DFT results

formula	space group	case	theory	remark	result
BeZnS2	Pna21	neutral Zn vacancy, 32-atom cell, from the pure elements	GGA-PBEsol	-	defect formation energy 4.32 eV
RbMgSbBr6	P312	(11-20) surface, 7.1 Å film	HSEsol	-	calculated bandgap energy 4.18 eV
ZnGeN₂	#122	(110) face, 8.0 Å thick film	HSE	-	γ_surf 1.88 J/m²
VNbTa₂Zr₄Ge₄	#12	-	LDA	doubtful: it includes the strain energy of another functional's geometry	E_form -0.71 eV atom⁻¹
Zn₃Mg₂Te₅	#119	(100) face, 6.6 Å thick film	HSE	-	calculated bandgap energy 2.41 eV
Pb₂CoZnCu₄Se₈	#38	-	r²SCAN	-	density of electronic states g(E) within roughly 0.4 eV on either side of the Fermi level 0.390 states/eV per atom; electron spin polarization in an energy window around EF 13.67 %; highest spin moment of any atom 1.959 μ_B
Mo₅W₁₁	#6	neutral Mo-site vacancy (VMo) (site 3 of 4), calculated in a cell of 32 atoms	GGA-PBEsol	-	density of electronic states g(E) within roughly 0.4 eV on either side of the Fermi level 0.512 states/eV per atom
Pd₅CrP	#123	neutral Cr-site vacancy (VCr), calculated in a cell of 28 atoms	HSE	-	density of electronic states g(E) within roughly 0.4 eV on either side of the Fermi level 0.305 states/eV per atom; electron spin polarization in an energy window around EF 27.51 %; net magnetic moment of the simulation cell (spin only) 10.36 μ_B; highest spin moment of any atom 3.695 μ_B
Ag3AuS2	Ibam	(010) surface, 19.0 Å film	r2SCAN+D3(BJ)-ATM	-	ionization potential (IP) 4.94 eV
beta-Ti3Au	Pm-3n	Li substituting for Ti, 1 in 24	r2SCAN+rVV10	doubtful: it includes the strain energy of another functional's geometry	substitution energy E_sub 1.53 eV
BeNaP	#187	(112̄0) face, 3.7 Å thick film	r²SCAN	-	E_vac − E_CBM 1.96 eV
ScCsS₂	#160	Sb substituting for S (SbS) (site 2 of 2), 1 in every 14 substituted	HSE	doubtful: it includes the strain energy of another functional's geometry	substitution energy E_sub 3.91 eV